Calculated properties

- As-substituted 4H-SiC (P63mc, dopant concentration 3.8×10²⁰ cm⁻³, 0.781% of Si positions), periodic array of neutral dopants, site beside 4 C (quasi-cubic), at the undoped r2SCAN lattice, site symmetry 3m, no spin-orbit coupling: r2SCAN (remark: the same calculation in HSE06 missed its lab check; another form is close in energy, and other methods may prefer it) optical effective mass (undoped host with as many electrons in rigid bands) 0.407 m_e, unscreened plasma energy (undoped host with as many electrons in rigid bands) 1.13 eV
- the gas-phase dissociative electron attachment e⁻ + SiH2Cl2 → SiHCl2 + H⁻: CCSD(T)//ωB97X-D3(BJ) (remark: not checked against measurements) thermochemical threshold energy at 0 K 3.19 eV
- silicon, Ge_{i}, charge +1, spin 1/2, about C3v symmetry, nucleus: Si with 4 Si at 2.35 to 2.36 Å, 4.51 Å from the atom with the most spin, mean of 3 alike: r²SCAN on HSE06 geometries (remark: this charge is never the stable one; probably depends on the cell's size) net spin on the atom (in its Voronoi cell) 0.019 electrons
- PH3 adsorbed on fluorinated rutile SnO2(110), with 4.7 terminal F and 4.7 bridging F per nm², coverage 0.78 per nm², intact: rev-vdW-DF2//r²SCAN+rVV10 (remark: not checked against measurements; depends on the slab's thickness; at best metastable, as a reacted form is lower in r2SCAN+rVV10) adsorption energy (negative if bound) -0.47 eV